DFT results

compound, space group, system, theory, remark, result
amorphous Si3N4 with 4.3 NH2 and 4.3 NH per nm², -, "reaction N-H* + SiCl4 → N-SiCl3* + HCl, 1.16 nm² cell", optB88-vdW//r²SCAN+rVV10, r2SCAN+rVV10 missed its lab check on barriers; its edge-sharing tetrahedra may be unusually reactive; one patch of a glass that a learned potential made; the slab has a lower form, saddle-point energy relative to the isolated reactants -0.51 eV
amorphous oxide of In and Zn in the atomic ratio 1:3, -, "O atom (bonded to 1 In and 3 Zn; to 1 In and 4 Zn without the defect; 3.80 Å from the defect) at interstitial H (charge -1; as H on metal; nearest metals Zn at 1.6 Å, Zn at 1.8 Å, In at 2.2 Å, Zn at 2.6 Å and Zn at 3.4 Å)", r2SCAN meta-GGA, "not checked against measurements; a learned potential made the glass; usually not the lowest form at this charge; includes a lasting rearrangement of the glass; without the cell's charged background, about 0.2 eV higher per unit of positive charge; with the core hole its sign may differ", "initial-state O 1s core-level binding energy shift relative to the O average in the defect-free film 0.04 eV; O 1s BE shift (initial state only, same atom, defective minus pristine) 0.08 eV"
amorphous oxide of In and Ga in the atomic ratio 2:1, -, "O atom (bonded to 2 In and 1 Ga; to 3 In and 1 Ga without the defect; 3.94 Å from the defect) at interstitial H (charge +1; as a hydroxyl; nearest metals In at 2.6 Å, In at 2.6 Å, In at 2.9 Å, In at 3.2 Å and Ga at 3.4 Å)", LAK on r²SCAN geometries, such values missed their lab check; a learned potential made the glass, C_Q (e²qQ/h) of ¹⁷O 4.20 MHz
C dangling bond (backed by three Si) with added SH near the interface of SiO2 on the polar faces of 4H-SiC, -, "0.9 Å inside 4H-SiC from interface 2, SiO₂/4H-SiC on the (0001̄) C face", HISS, "one site in one model; the site was built around H, so may be tight; a lower structure may be missing; not checked against measurements", "passivation reaction energy (negative if exothermic) exchanging atoms with orthorhombic S8 and H2 molecules (Fermi level at mid-gap of 4H-SiC) -0.45 eV; passivation reaction energy (negative if exothermic) from H2S, releasing 1/2 H2 (Fermi level at mid-gap of 4H-SiC) 0.05 eV"
gas-phase dissociative electron attachment e⁻ + PdCp → Pd⁻ + Cp, -, -, r²SCAN-D4//ωB97X-D3(BJ), not checked against measurements; a structure keeps a stray imaginary mode, "Eth (thermochemical, 0 K) 1.34 eV"
bare (0001)-oriented ruthenium surface, -, "ordered monolayer of the phosphonic acid C12H11O3P (R-PO(OH)2 → RPO3H* + ½ H2, R = biphenyl-4-yl), packing density 4.54 molecules/nm², 2 per supercell", rev-vdW-DF2, not checked against measurements, "per-molecule reaction energy ΔEr (from the uncoated surface and gaseous reactant, ΔEr < 0 favorable) -2.64 eV; area-normalised energy of reaction between the uncoated substrate and the vapour (negative when exothermic) -12.0 eV/nm²; work function of the unfunctionalized surface 5.38 eV"
bare (111)-oriented copper surface, -, "C atom (in C3H11AlN; bonded to 3 H and N; one of 3 alike) of reacted AlH3(NMe3) (split into C3H11AlN (on Cu) and H (on Cu)), adsorbed at a surface density of 1.14 × 10¹⁴ per cm²", r²SCAN ΔSCF on r²SCAN+rVV10 geometries, not checked against measurements; other products may be lower; the hole is probably overscreened in this small cell, "core-level C 1s binding-energy shift (relative to C bonded to 3 H and N in gaseous AlH3(NMe3), after adding the adsorbate-free surface's work function) -0.29 eV; final-state (screening) part of the C 1s shift (relative to C bonded to 3 H and N in gaseous AlH3(NMe3), after adding the adsorbate-free surface's work function) -1.57 eV"
gas-phase reaction SiMe3(NEt2) + NH3 → SiMe3(NH2) + HNEt2, -, -, ωB97M(2)//PBE0-D3(BJ), not checked against measurements, reaction enthalpy ΔHr at T = 298 K -2.8 kJ/mol
gas-phase reaction Y(nPr)3 → YH(nPr)2 + propene, -, -, CCSD(T)//PBE0-D3(BJ), not checked against measurements, reaction enthalpy ΔHr at T = 298 K 103.2 kJ/mol
cubic rhodium silicide (RhSi), P2₁3, "suspended 1.07 nm diameter [110]-oriented nanowire, wire stoichiometry Rh₂₃Si₂₃, 46 atoms in the 1D unit cell, temperature 300 K, axial current flow", r2SCAN meta-GGA, not checked against measurements, G_ball 1.73 G₀; ballistic conductance per unit cross-sectional area 0.150 ×10¹⁵ S/m²; ballistic conductance per area normalized to the bulk value 1.53; conductivity normalised by its bulk value at the same constant τ 0.790
polar Pca2₁ Hf₀.₅Zr₀.₅O₂ containing Y on 6.25% of cation sites together with compensating O-site vacancies on 1.56% of O sites, -, "biaxially strained (-1%) (001) film, single Hf₁₅Zr₁₅Y₂O₆₃ SQS, coherent polarization reversal through the tetragonal structure", r²SCAN+rVV10, -, "mean anion displacement between the two polarization states, relative to the cations 0.544 Å; path-averaged effective charge of an anion -2.00 e"
cubic Sc₂Ni intermetallic, Fd3̄m, after r2SCAN structural relaxation, r²SCAN + Boltzmann transport with a constant mean free path, not checked against measurements, "Δρ⊥/ρ0 (orbital, averaged over three axes, Bλ = 100 T·nm) 2.2 %; Δρ⊥/ρ0 (orbital, averaged over three axes, Bλ = 1000 T·nm) 51 %; orbital Δρ∥/ρ0 averaged over three axes at Bℓ = 100 T·nm 0.97 %; orbital Δρ∥/ρ0 averaged over three axes at Bℓ = 1000 T·nm 17 %"
amorphous SiO2 with 4.1 OH per nm², -, "inhibitor layer of 1,2,4-triazole (bound by triazole + OH* → C2H2N3* + H2O), 1.45 nm² cell, 0.7 molecules per nm²", r²SCAN+rVV10, one patch of a glass that a learned potential made; the slab has a lower form; this layer may not form, "θ_vdW 0.13; largest pinhole diameter 11.6 Å; mean h_top of the molecules, measured from the surface 2.5 Å"
"TiO₂ (anatase, 8 f.u.) with Ti partially replaced by 1 Ba and 2 Ta", -, "most stable configuration found, fully relaxed cell, P2 symmetry, ideal anatase axes with a ≤ b", PBEsol on r²SCAN+rVV10 geometries, not checked against measurements, mean Born effective charge Z*aa of Ba 2.63 e; average Ba Born charge Z* parallel to b 2.63 e; mean cc component of the Born effective charge tensor of Ba 3.20 e; mean Born effective charge Z*aa of O -2.90 e; average O Born charge Z* parallel to b -2.90 e; mean cc component of the Born effective charge tensor of O -2.63 e
CH₃CO* on mixed Ru/Si-terminated RuSi(110) (CsCl structure), -, -, optB88-vdW//rev-vdW-DF2, the same calculation in rev-vdW-DF2 missed its lab check, "formation energy relative to CH₄(g), H₂O(g) and H₂(g) 1.82 eV"
the gas-phase reaction ZnCl(OiPr) → ZnCl(OH) + propene, -, -, transition-state theory on CCSD(T)//PBE0-D3(BJ), not checked against measurements, log10 of the high-pressure-limit unimolecular rate constant k∞ in s⁻¹ at 200 °C -14.1; log10 of the high-pressure-limit unimolecular rate constant k∞ in s⁻¹ at 300 °C -9.1; log10 of the high-pressure-limit unimolecular rate constant k∞ in s⁻¹ at 400 °C -5.6
gas-phase dissociative ionization e⁻ + Hf(MeCp)(NMe2)2 → Hf(NMe2)2⁺ + MeCp + 2 e⁻, -, -, ωB97M-V//ωB97X-D3(BJ), not checked against measurements, "Eth (thermochemical, 0 K) 10.00 eV"
amorphous Al2O3 with 7.2 F per nm², -, "surface Al atom (bonded to F and 4 O, and to O of the adsorbate; 1.7 Å below the adsorbate-free surface's top heavy atom) beside intact adsorbed H2O, coverage 0.90 per nm²", r²SCAN on r²SCAN+rVV10 geometries, "one small patch, and a learned potential made the glass; the surface is metastable, as it has a lower form; a bond of the surface opens", Al Bader charge (ground state) 2.53 e; Bader charge of Al with the core hole (hole charge included) 2.99 e
isolated neutral B–Cl atom pair, -, "lab energies for Cl on stationary B, classical scattering off the repulsive wall of the lowest electronic state found", scalar-relativistic r²SCAN, not checked against measurements, nuclear stopping cross section per target atom at a projectile energy of 428 eV 301 eV Å²; nuclear stopping cross section per target atom at a projectile energy of 1284 eV 441 eV Å²; nuclear stopping cross section per target atom at a projectile energy of 4279 eV 580 eV Å²; nuclear stopping cross section per target atom at a projectile energy of 12838 eV 631 eV Å²
trigonal PtBi₂ intermetallic, P31m, after r2SCAN structural relaxation, r²SCAN with spin–orbit coupling, "without dispersion, so weakly bound layers or chains may lie too far apart", ballistic conductance per unit area across the (0001) plane 0.187 ×10¹⁵ S/m²; ballistic conductance per unit area across the (101̄0) plane 0.168 ×10¹⁵ S/m²; ballistic conductance per unit area across the (112̄0) plane 0.167 ×10¹⁵ S/m²; ballistic conductance per unit area across the (101̄1) plane 0.183 ×10¹⁵ S/m²
Ti(ads) on the FeB-type TiSi(010) surface (Si/Ti termination), -, non-reconstructed surface, r2SCAN meta-GGA, this method missed its lab check on pure metals' adatoms; its lowest form is Ti on Si's site plus Si adatom; may not be converged with the cell's size; uses lower magnetic states in which it wasn't relaxed; this ideal face wouldn't be stable in equilibrium, "migration energy along [001] 1.81 eV; E_f + Em, diffusion ∥ [001], stoichiometric, 300 °C 2.81 eV; saddle-point energy for hopping along [001], referenced to the unreconstructed defect 1.20 eV"
non-crystalline In–Ga–Zn oxide with [In]:[Ga]:[Zn] = 10:1:1, -, "In atom (neighbours O at 2.07, 2.08 and 2.09 Å; nearest metal In at 3.20 Å; 1.69 Å from the defect) with the most spin in its sphere at an O vacancy (charge +1; the missing O was bonded to 3 In; nearest metals In at 1.7 Å, In at 2.1 Å, In at 2.7 Å, In at 3.0 Å and In at 3.5 Å)", HSE06 on r²SCAN geometries, a learned potential made the glass; the structure isn't a minimum in HSE06; this form is never the stable one in HSE06, atomic s spin population ρs in the PAW sphere 0.109 electrons; np↑ − np↓ within the atomic PAW sphere 0.086 electrons; spin-up minus spin-down d occupation in the atom's PAW sphere 0.007 electrons
aqueous-phase Sn–O bond scission in the SnO₂ cluster model Sn(OH)₃-OSn(OH)₃ by HO₂⁻ without O–O cleavage in the anion, -, "3 additional explicit waters, etchant concentration 1 mol/L, via initial coordination of the entering group to the metal", PBE0-D3(BJ)/SMD//B3LYP-D4, "this method missed its lab check; includes the metal's uptake of water; the metal may hold too few waters; forms with a further bridge, which can be much lower, were left out", "relative Gibbs energy of the pre-reactive complex (25 °C, separated reactants as zero) -95.7 kJ/mol; G(TS1) − G(separated reactants) for Sn–O formation at 25 °C -90.9 kJ/mol; Gibbs free energy at 25 °C of intermediate Int1 (after the metal binds a new ligand other than water, before bond cleavage) referenced to the infinitely separated reactants -101.5 kJ/mol; Gibbs free energy of TS2 (2 H transfers) relative to the separated reactants at 25 °C -85.3 kJ/mol; G(INT2) − G(separated reactants) at 25 °C (bond intact, new non-aqua ligand on the metal) -106.7 kJ/mol; Gibbs free energy change from the isolated reactants to transition state 3 (tin–oxygen bond scission) at 25 °C -70.3 kJ/mol"
B2 RuTi, -, after r2SCAN structural relaxation, LAK, -, mean Fermi velocity vF 7.49 ×10⁵ m/s